Q: What does rev-vdW-DF2 give for the (101) surface of RhAl8 in I4/mmm (10.7 Å film)?
A: The vacuum work function is 4.35 eV.

Q: What does HSE12 give for a (10-10) slab of NiAs-type AlP (9.3 Å thick layer) (remark: doubtful)?
A: The vacuum work function is 6.11 eV.

Task: estimate the mBEEF result for a (1 0 0) slab of GaLa3Zn2 in Cmmm (10.5 Å thick layer).
Answer: vacuum work function 2.93 eV

Q: What does mBEEF give for I_Se in a sheet of PtSSe (1-in-12 replacement) (remark: doubtful)?
A: The vacuum work function is 5.32 eV.